Calculated properties

* ZnTiN2 (space group I-42d), (110) surface, ending in ZnTiN2 over ZnTiN2, from the bulk band edges: r²SCAN ionization energy 4.72 eV
* AgBSe2 (space group I-42d, #122), (102) slab, Se-terminated, with Ag2B2Se2 beneath, from the bulk band edges: r²SCAN ionization energy 5.47 eV
* Mg2InSbO6 (space group R3, #146), (11-20) slab, O-terminated, with O and O beneath, from the bulk band edges: r²SCAN ionization energy 7.97 eV
* hexagonal GST124, (10-14) slab, terminated by half a layer of Ge, with Te beneath, from the bulk band edges: HSE ionization energy 4.64 eV
* CuHg2BS4 (space group I-4, #82), (100) slab, S-terminated, with S beneath, from the bulk band edges: r²SCAN ionization energy 4.91 eV
* rhombohedral cesium germanium chloride (space group R3m, #160), (10-10) slab, Cl-terminated, with CsGe beneath, from the bulk band edges: r2SCAN+rVV10 ionization energy 5.15 eV
* NdPO4 (neodymium phosphate) (space group P6222, #180), (10-10) slab, terminated by 2 O, with NdP beneath, from the bulk band edges: r²SCAN (remark: 4f levels left out) ionization energy 7.77 eV
* BiCuO2 (space group C2/m, #12), (111) slab, O-terminated, with O and Bi2Cu2 beneath, from the bulk band edges: r²SCAN ionization energy 4.72 eV
* NdHO (space group P4/nmm), (201) surface, ending in H3O3 over HO, from the bulk band edges: r²SCAN (remark: 4f levels left out) ionization energy 5.30 eV
* podlesnoite (BaCa2(CO3)2F2), (100) slab, terminated by half a layer of BaF2, with CaO beneath, from the bulk band edges: HSE ionization energy 6.68 eV
* PbZrO3 (lead zirconate) (space group Pbam, #55), (001) slab, Pb2O2-terminated, with 2 O beneath, from the bulk band edges: HSE ionization energy 5.16 eV
* anhydrite (calcium sulfate), (010) slab, terminated by 2 O, with CaS beneath, from the bulk band edges: HSE ionization energy 8.54 eV
* Ti2Fe2RhIrAl2 (space group P-4m2, #115), (100) slab, TiFeIrAl-terminated, with TiFeRhAl beneath, from the bulk band edges: r²SCAN ionization energy 4.55 eV
* MgZnO2 (space group R-3m, #166), (11-20) slab, MgZnO2-terminated, with MgZnO2 beneath, from the bulk band edges: r²SCAN ionization energy 5.60 eV
* Ni(VO)2(PO4)2 (space group P21/c), (010) surface, ending in half a plane of O over V, from the bulk band edges: r2SCAN+U ionization energy 6.23 eV
* Sr2ZnGe2O7 (space group P-421m), (110) surface, ending in GeO over 2 O, from the bulk band edges: r²SCAN ionization energy 6.78 eV